Simulation summary

* LaYAl2S6 (R32): PBEsol lowest zone-centre optic mode frequency (negative when imaginary) -106.7 cm⁻¹
* tetragonal hafnium dioxide (HfO2) (P42/nmc, no. 137), -1% strain applied along the [001] axis: PET-OMat-S (machine-learned potential) lowest zone-centre optic mode frequency (negative when imaginary) 61.80 cm⁻¹
* rhombohedral ZnMgO2 (R3m, no. 160), +1.6% equibiaxial strain in (0001): PBEsol lowest zone-centre optic mode frequency (negative when imaginary) 120.4 cm⁻¹, average high-frequency dielectric constant 3.926
* orthorhombic HgCd4S5 (Imm2, no. 44), +3% equibiaxial strain in (001): Stillinger-Weber (force field) lowest zone-centre optic mode frequency (negative when imaginary) 66.10 cm⁻¹
* Li2ClBr (P3m1), +1% biaxial strain in the (0001) plane: PBEsol lowest zone-centre optic mode frequency (negative when imaginary) 60.10 cm⁻¹, average high-frequency dielectric constant 2.691
* InAlN2 (Pmc21), +0.8% biaxial strain in the (001) plane: PBE lowest zone-centre optic mode frequency (negative when imaginary) 94.38 cm⁻¹
* trigonal Zn2CaP2 (P-3m1, no. 164), +3% biaxial strain in (10-10), no Poisson relaxation: PBEsol lowest zone-centre optic mode frequency (negative when imaginary) 81.69 cm⁻¹
* AuBr (P42/ncm): PBE+D4 lowest zone-centre optic mode frequency (negative when imaginary) 20.92 cm⁻¹